{"formula": "gaseous SiBr⁺", "case": "singlet, cation of: bromosilylidyne radical", "xc": "ωB97X-D3(BJ)", "vibrational zero-point energy [eV]": 0.034, "harmonic frequency ωe [cm^-1]": 553}
{"formula": "the reaction CCF* → CF* + C* on Ir(111)", "xc": "optB88-vdW//rev-vdW-DF2", "remark": "the same calculation in rev-vdW-DF2 missed its lab check; the saddle has no imaginary mode on a rigid slab; DFT didn't follow the whole path", "activation barrier relative to the adsorbed reactant [eV]": 0.59}
{"formula": "surface reaction CH3O* → CH3* + O* on the Si-terminated PtSi(011) surface (axes b < a < c)", "xc": "harmonic transition-state theory on r2SCAN+rVV10//rev-vdW-DF2", "remark": "the same calculation in rev-vdW-DF2 missed its lab check on barriers", "base-10 logarithm of the forward reaction rate constant in s⁻¹ at 200 °C": -11.5, "base-10 logarithm of the forward reaction rate constant in s⁻¹ at 300 °C": -7.3, "base-10 logarithm of the forward reaction rate constant in s⁻¹ at 400 °C": -4.4}
{"formula": "the gas-phase dissociative ionization e⁻ + AlMe(NHtBu) → AlMe + NHtBu⁺ (rearranged) + 2 e⁻", "xc": "B2GP-PLYP-D3(BJ)//ωB97X-D3(BJ)", "remark": "not checked against measurements", "0 K thermochemical threshold energy [eV]": 7.68}
{"formula": "ScAl3", "sg": "Pm-3m", "case": "point defect Pd_Sc", "xc": "optB86b-vdW on r2SCAN geometries", "remark": "not checked against measurements", "Pd impurity formation energy, referenced to bulk Pd and bulk Sc [eV]": 1.24}
{"formula": "AlN", "case": "point defect Ta_i, 1E20 defects/cc, defect charge +5, free-carrier scattering off", "xc": "r2SCAN + T-matrix and Boltzmann transport", "remark": "this method missed its lab check on dopants that give free carriers; the defect's scattering is probably a little low", "κL (⊥ c, 300 K) [W/m·K]": 72.6, "c-axis lattice thermal conductivity κL at room temperature [W/m·K]": 68.1}
{"formula": "HfO2 on SiO2/Si(110)", "case": "mean line of the regular Hf atoms inside the amorphous HfO2 in a stack", "xc": "HSE06 ΔSCF", "remark": "one small model of the interface", "difference of the Hf 4f binding energy from that of gaseous HfF4 (the solid's counted from the valence band maximum of Si, and the gas's from the vacuum level) [eV]": -8.82}
{"formula": "interstitial N at the Σ5 (210)[001] symmetric tilt grain boundary in CsCl-type RuAl", "case": "one solute atom per 1.19 nm²", "xc": "GGA-PBEsol", "remark": "not checked against measurements", "Rice-Wang change in work of separation per solute atom, solute at its most stable site on either fracture surface (negative if embrittling) [eV]": -1.18}
{"formula": "Os", "sg": "P63/mmc", "case": "free-standing [2-1-10] nanowire (d = 1.23 nm), 23 atoms per unit cell", "xc": "r²SCAN", "remark": "magnetic here, unlike the bulk, perhaps spuriously", "average relaxation-induced bond strain with respect to the ideal as-cut geometry [%]": -1.4, "maximum wire width measured from nucleus to nucleus [Å]": 10.9}
{"formula": "the gas-phase dissociative electron attachment e⁻ + Se(CF3)2 → Se(CF3) + CF3⁻", "xc": "r2SCAN-D4//ωB97X-D3(BJ)", "remark": "not checked against measurements", "0 K thermochemical threshold energy [eV]": 1.07}
{"formula": "OH-terminated amorphous HfO2 (6.7 OH nm⁻²)", "case": "C atom (in CH2O; bonded to 2 H and O, and to O of the surface) of reacted HCHO (turned into CH3O2 (with OH from the slab, on Hf)), θ = 0.84 nm⁻²", "xc": "PBEsol ΔSCF on r2SCAN+rVV10 geometries", "remark": "not checked against measurements; one small patch, and a learned potential made the glass; other products may be lower", "shift in C 1s binding energy from that of C bonded to 2 H and O in HCHO vapor [eV]": -2.77}
{"formula": "AlMe2Cl/Ge(111):H with one H on every top Ge atom", "case": "molecular adsorbate, areal density 0.80 nm⁻²", "xc": "r2SCAN+rVV10", "remark": "not checked against measurements; counts from the monomer, though the vapour can be largely dimers", "adsorption energy, defined as E(adsorbate/surface) − E(surface) − E(free adsorbate) [eV]": -0.50}